First-principles data

With r²SCAN, we obtain for an H on metal at an O vacancy holding two H (charge +2) in non-crystalline In-Ga oxide of metal composition In:Ga = 1:1 (remark: such values missed their lab check, which had only other elements; a learned potential made the glass; some sites aren't minima in HSE06) a site-averaged ²H NMR quadrupolar coupling magnitude C_Q (8 sites) of 0.072 MHz, a ²H C_Q magnitude (min. of 8 sites) of 0.060 MHz, a largest absolute ²H quadrupole coupling constant C_Q among 8 sites of 0.082 MHz and a 1σ spread in the magnitude of C_Q(²H) across 8 sites of 0.009 MHz.

Calculations on the reaction O-H* + O-InMe2* → (O)2InMe* + CH4 (later ligand exchange; following O-H* + InMe3 → O-InMe2* + CH4; the grafted In is bonded to one O and one OH of the surface) on Si(100)-(2×1):OH,H (1 OH + 1 H per dimer, all OH on one side of the row) (1.18 nm² supercell) with HSE06-D3(BJ)//r2SCAN+rVV10 (remark: r2SCAN+rVV10 missed its lab check on barriers) yield a barrier height ΔE‡ of 1.16 eV and a transition-state energy relative to the adsorbed products of 1.29 eV.

Calculations on the point defect Er_Ga in luzonite-type Ga0.75Al0.25As (ordered alloy) with DD-RSH-CAM yield a minimum Er–As interatomic distance in charge state 0 of 2.72 angstrom and an erbium displacement from the lattice site in the 0 charge state of 0.05 angstrom.

With PBEsol on HSE06 geometries, we obtain for Y on Zr's site next to a vacancy of O in monoclinic ZrO2 [P21/c] (charge 0, spin 1/2, on the O site with 3 Zr at a mean 2.09 Å, about C1 symmetry, nucleus: Zr with 7 O at 2.06 to 2.27 Å, 3.4 Å from the atom with the most spin) (remark: hardly checked against measurements for such a metal; the orbital term is left out, and may be large; the isotropic part lacks core polarization) an axial hyperfine parameter b of ⁹¹Zr (defined by A∥ = a + 2b) of -0.41 MHz.

With r2SCAN ΔSCF, we obtain for an O atom (bonded to 3 Al at 1.77 to 1.87 Å; 3.3 Å from the defect's centre; 5.4 Å into the amorphous Al2O3 from the electrode's outer plane) at an O vacancy (2.2 Å into the amorphous Al2O3 from the electrode's outer plane) in a stack of non-crystalline Al2O3 confined between the (001) faces of two TiN electrodes (remark: atoms' shifts narrowly missed their lab check; one small model of the interface; the stack has a lower, rebuilt form; the oxide's binding energies are probably too high) an O 1s CEBE (zero at E_F, scale calibrated to one measured line) of 532.56 eV.

With r2SCAN+rVV10, we obtain for hexafluorobutadiene adsorbed on fluorinated anatase TiO2(101), with 5.2 terminal F and 5.2 bridging F per nm² (intact molecule, surface coverage 0.86 nm^-2) (remark: the gap nearly closes, so it's sensitive to the cell and method) an adsorption-induced deformation energy of the surface of 0.01 eV, an adsorbate strain energy (distortion/interaction analysis) of 0.01 eV, an interaction energy of the deformed adsorbate and surface of -0.47 eV and a nonlocal vdW term of the adsorption energy of -0.31 eV.

With r²SCAN, we obtain for an O atom (bonded to 2 In and 2 Zn; 3.93 Å from the defect) at an O vacancy with one H 2.7 Å away (charge -1; as H on metal; the missing O was bonded to 4 Zn; the metals nearest to the vacant site are Zn at 1.6 Å, Zn at 1.7 Å, Zn at 1.7 Å, Zn at 2.8 Å and Zn at 3.1 Å) in amorphous In-Zn oxide (In:Zn = 1:5) (remark: not checked against measurements; a learned potential made the glass; metals trap two of the electrons, and in HSE06 such forms are almost never as stable as charge +1; without the cell's charged background, about 0.2 eV higher per unit of positive charge; with the core hole its sign may differ) an initial-state O 1s core-level binding energy shift relative to the O average in the defect-free film of 0.09 eV and an initial-state ΔBE(O 1s) vs. the same atom without the defect of -0.19 eV.

With HSE06, we obtain for Mg_Al-Si_Al in θ-Al2O3 [C2/m, No. 12] (charge +1, spin 1/2, on the Al site with 4 O at a mean 1.77 Å and the Al site with 6 O at a mean 1.93 Å, about C1 symmetry, nucleus: O with 3 Al at 1.77 to 1.88 Å, 2.6 Å from the atom with the most spin) (remark: HSE06, which gave the structure, may spread the hole too far) a l = 1 component of the spin population in the atom's PAW sphere of 0.061 electrons.